First-principles data

Formula & System & Theory & Remark & O 1s binding energy shift in the initial-state approximation, relative to the O mean in the pristine film [eV] & O 1s BE shift (initial state only, same atom, defective minus pristine) [eV] \\
\hline
a-InGaZnO4 at a low density of 5.24 g/cm³ & O atom (bonded to 2 In and 1 Ga; 3.17 Å from the defect) at an O vacancy holding one H (charge -1; as H on metal; the missing O was bonded to 1 In, 1 Ga and 1 Zn; nearest metals Zn at 1.6 Å, Ga at 2.1 Å, In at 2.7 Å, In at 3.6 Å and In at 3.7 Å) & r2SCAN & not checked against measurements; a learned potential made the glass; metals trap two of the electrons, and in HSE06 such forms are almost never as stable as charge +1; includes a lasting rearrangement of the glass; without the cell's charged background, about 0.2 eV higher per unit of positive charge; with the core hole its sign may differ & -0.35 & -0.24 \\